Calculated properties

Task: estimate the HISS result for AgCu$_3$ (P$\bar{6}$m2, no. 187).
Answer: bulk modulus 110 GPa

Task: estimate the PET-OMat-S (machine-learned potential) result for Al$_4$AgCuSr$_2$Si$_2$ (C2, no. 5).
Answer: bulk modulus 64 GPa